Calculated properties

The reaction Si (second layer) + Ge (top layer) → Si (top layer) + Ge (second layer) (direct exchange between the top two layers; the two bonded atoms swap places directly, with no adatom or vacancy to help) on hydrogen-passivated germanium (001) surface with 2×1 periodicity (2.56 nm² cell) was studied in HSE06-D3(BJ)//r²SCAN+rVV10 with a ωB97M-V cluster correction (remark: not checked against measurements), where its activation barrier equals 3.26 eV and its reverse barrier equals 3.41 eV. Within CCSD(T)//PBE0-D3(BJ), the gas-phase reaction SeHEt → SeH2 + C2H4 (remark: not checked against measurements) is found to have an activation enthalpy at 298 K (one step) of 251.0 kJ/mol. a rutile TiO$_{2}$ supercell (12 formula units) containing 1 oxygen vacancy and 2 B substituting for Ti (lowest arrangement found, stress-free, space group P1, the ideal rutile cell's axes a ≤ b, single domain at 0 K and fixed strain) was studied in r²SCAN+rVV10 with PBEsol's Born charges and ε∞ (remark: this method missed its lab check; the rutile cell is partly reconstructed; the rutile cell can't hold a distortion that may lower it; the cell is polar, so this may be a frozen ferroelectric's response; undoped rutile TiO2 comes out much too soft), where its permittivity between fields of ±1 MV/cm (along c) equals 75.1, its polarization induced by 1 MV/cm (along c, in the stiffer sense) equals 6.55 μC/cm², its energy density stored at 1 MV/cm (along c, in the stiffer sense) equals 3.24 J/cm³, its polarization induced by 1 MV/cm (along c, in the softer sense) equals 6.57 μC/cm² and its energy density stored at 1 MV/cm (along c, in the softer sense) equals 3.26 J/cm³. an ethylbenzene adlayer on Mo(110) (1.12 nm² cell, PhEt: ethylbenzene) was studied in rev-vdW-DF2 (remark: not checked against measurements; a forced packing, past saturation), where its mean adsorption energy per adsorbate (negative if bound) (3.6 per nm²) equals -1.09 eV. Within HISS, H_i point defect near the interface of a-ZrO$_{2}$ on a-Al$_{2}$O$_{3}$ (2.8 Å into the amorphous ZrO2 from interface 1, bonded to 1 O at charge +1, bonded to 2 Zr at charge -1, Fermi level at the VBM of amorphous ZrO2, against H2 molecules) (remark: one site in one model; the H stays a proton, with its electrons on the stack's own atoms; not checked against measurements) is found to have a formation energy (charge 0) of 1.23 eV. Within HSE06, an O vacancy in amorphous Ga2O3 (180-atom sample no. 4, Fermi level at the conduction band minimum, against ½O2) (remark: a learned potential made the glass; not checked against measurements; corrected for the glass's own relaxation) is found to have a formation energy at the most stable site (charge +2) of 3.67 eV. The reaction Me* + H* → CH4 (ligand's removal by adsorbed hydrogen; following CH4 → Me* + H*) on unpassivated Ir(111) surface (1.02 nm² cell) was studied in rev-vdW-DF2//r²SCAN+rVV10 (remark: not checked against measurements), where its reaction energy (to the separated products) equals 0.10 eV, its reaction energy (to the adsorbed products, before desorption) equals -0.02 eV and its desorption energy of the gaseous product equals 0.13 eV. Within r²SCAN molecular dynamics, one impact of a neutral 35 eV Ar atom on fluorinated ($\bar{1}$11) facet of m-HfO$_{2}$ carrying 18.3 F per nm² (incident along the normal, on a line that passes 1.14 Å from F 1.0 Å above the top and 1.30 Å from Hf 0.5 Å below the top, slab at 0 K, depths below the host's highest atom, negative above it) (remark: one trajectory, not a mean) is found to have a gain in potential energy (at 188.7 fs) of 13.28 eV and a gain in potential energy (at 272 fs) of 13.21 eV. Butyl(dimethylamino)dimethylsilane adsorbed on clean (110) facet of W (1.13 nm² cell) was studied in transition-state theory on rev-vdW-DF2//r²SCAN+rVV10 (remark: this method missed its lab check on desorption; crowded by its periodic images), where its Arrhenius activation energy of molecular desorption (250 °C) equals 1.39 eV, its log10 of the rate constant of molecular desorption in s⁻¹ (150 °C) equals 3.7, its log10 of the rate constant of molecular desorption in s⁻¹ (250 °C) equals 6.9, its log10 of the rate constant of molecular desorption in s⁻¹ (350 °C) equals 9.1 and its log10 of the rate constant of molecular desorption in s⁻¹ (450 °C) equals 10.6. the gas-phase ion-pair formation e⁻ + P(OEt)3 → P(OEt)2⁺ + OEt⁻ + e⁻ was studied in ωB97M-V//ωB97X-D3(BJ) (remark: not checked against measurements), where its thermochemical threshold energy at 0 K equals 8.52 eV. Mg on Si's site in 4H-SiC in P63mc (4H polytype, charge +1, spin 3/2, on the quasi-cubic site of Si, about C3v symmetry, nucleus: Si with 4 C at 1.88 to 1.89 Å, 2.93 Å from the atom with the most spin) was studied in r²SCAN on HSE06 geometries (remark: the isotropic part lacks core polarization), where its isotropic ²⁹Si hyperfine coupling a equals -1.74 MHz and its axial ²⁹Si hyperfine coupling b (A∥ = a + 2b) equals -0.18 MHz. Within r²SCAN, Cl on O's site in amorphous InGaZnO4 of low density (5.53 g/cm³) (at an O site originally bonded to Ga at 1.86 Å, Zn at 1.94 Å, In at 2.32 Å, In at 2.40 Å, Fermi level at the conduction band minimum, against ½Cl2 and ½O2) (remark: a learned potential made the glass; not checked against measurements; one site in one model; in a larger cell the conduction band may take its electrons; the ion has left its site, so it's more like an interstitial near a neutral vacancy; includes a lasting rearrangement of the glass) is found to have a formation energy (charge -1) of 2.52 eV. CH4 adsorbed on fluorinated α-Al2O3(0001), with 15.3 bridging F per nm² (coverage 0.73 per nm², intact) was studied in r²SCAN+rVV10, where its shortest nonbonded distance from adsorbate C to surface F equals 3.17 Å and its largest change in C-H bond length on adsorption equals 0.001 Å. An O atom (in C6H21HfN3O4Ta; bonded to Ta and Hf) of the adsorbed product of the step Ta-O-H* + Hf(NMe2)4 → Ta-O-Hf(NMe2)3* + HNMe2 (earlier: TaCl5 binds at O-H and loses Cl as HCl, then H2O replaces the grafted group's Cl with OH, releasing HCl (four times)) on SiO$_{2}$(101) (α-cristobalite, single SiOH: 4.9 nm⁻²) (coverage 0.61 per nm²) was studied in r²SCAN ΔSCF on r²SCAN+rVV10 geometries (remark: its lab check passed, but had no case like this; the product may have lower forms), where its core-level O 1s binding energy (from the vacuum level of the adsorbate-free surface, calibrated to one measured line) equals 536.33 eV, its core-level O 1s binding-energy shift (relative to the substrate's own line) equals -1.64 eV, its initial-state part of the O 1s shift (relative to the substrate's own line) equals -0.46 eV and its final-state (screening) part of the O 1s shift (relative to the substrate's own line) equals -1.18 eV. Within r²SCAN+rVV10, the reaction Ru(tmm)(CO)3 → Ru(tmm)(CO)2* + CO (Ru(tmm)(CO)3 = tricarbonyl(trimethylenemethane)ruthenium) at a full inhibitor layer of 3-hexyne (bound by hexyne + H* → C6H11*; 3.0 per nm²) on hydroxylated monoclinic ZrO2(-111), with 4.5 bridging OH per nm² (1.33 nm² cell) (remark: not checked against measurements; from a constrained structure, not a true saddle) is found to have a transition-state energy (relative to the separated reactants) of 3.84 eV, an activation barrier (from the adsorbed state) of 4.31 eV and a shift of the transition-state energy by the inhibitor (inhibited less uninhibited surface, each at its best site) of 3.14 eV. One CO molecule in OSG network (SiCOH) of composition Si$_{27}$C$_{18}$O$_{45}$H$_{54}$ with 1.5 silicon atoms per CH3 group (at one cell's lowest site, centred 2.51 Å from the nearest atom of the undisturbed glass, closest contact O to H 2.55 Å) was studied in rev-vdW-DF2 on r²SCAN+rVV10 geometries (remark: not checked against measurements; the glass is a bond-switching model), where its solution energy (from the free gas, negative if bound) equals -0.16 eV.